DFT (r2SCAN) predicts that rhombohedral Li6TeO6 in R-3 has an ε_∞ of 2.90, an ionic dielectric constant of 7.80, an index of refraction (n) of 1.70, a birefringence of 0.001, a reflectance in the transparent region below the gap of 0.068 and an electronic part of the polarisability (α_el) of 11.6 Å³ per formula unit. In experiments on SeO2 (P42/mbc), the refractive index is 1.76 (at 589 nm) and the size of the birefringence is 0.03 (at 589 nm). hybrid DFT (HSE06) predicts that gamma-SeO2 has an ε_∞ of 3.78, an index of refraction (n) of 1.94, a birefringence of 0.314, a reflectance in the transparent region below the gap of 0.103 and an electronic part of the polarisability (α_el) of 4.79 Å³ per formula unit. r2SCAN and r2SCAN+rVV10 predicts that CsMgPO4·6H2O in P63mc (remark: has imaginary modes) has an ε_∞ of 2.30, an ionic dielectric constant of 4.49, an index of refraction (n) of 1.52, a birefringence of 0.011, a reflectance in the transparent region below the gap of 0.042 and an electronic part of the polarisability (α_el) of 17.4 Å³ per formula unit. DFT (r2SCAN) gives cubic Tl2B12H12 in Fm-3 an ε_∞ of 3.16, an index of refraction (n) of 1.78, a birefringence of 0.000, a reflectance in the transparent region below the gap of 0.078, an electronic part of the polarisability (α_el) of 30.7 Å³ per formula unit and a highest polar longitudinal optical phonon frequency of 2551 cm-1.